- amorphous indium gallium magnesium oxide with In:Ga:Mg = 1:1:1: DFT-r2SCAN (remark: a learned potential made the glass; not checked against measurements) fraction of oxygen atoms in 3-fold coordination 35 %, fraction of oxygen atoms in 4-fold coordination 62 %, fraction of oxygen atoms in 5-fold coordination 3 %
- Si in place of Co at the Σ = 5 (310) symmetric tilt grain boundary (tilt axis [001]) in fluorite CoSi₂, substituting on the most compressed Co site, one antisite atom per 0.89 nm²: DFT-r2SCAN (remark: not checked against measurements) solute segregation energy, referenced to a substitutional site in bulk CoSi₂ (negative values favour segregation) 0.78 eV